{"compound": "Y2MnSi2", "space_group": "C2/m", "system": "neutral Si vacancy (next to 3 Mn, 1 Si and 5 Y), 30-atom cell", "method": "PBEsol", "density of states within about 0.4 eV of the Fermi energy [states/eV per atom]": 0.761, "total spin moment m_s of the cell [Bohr magnetons]": 0.009, "maximum atom-resolved spin moment [Bohr magnetons]": 2.929}
{"compound": "TlInSe", "system": "(100) film, about 11 Å thick (on the ordered crystal's own axes), with K for the outermost Tl", "method": "r²SCAN", "EA [eV]": 1.80}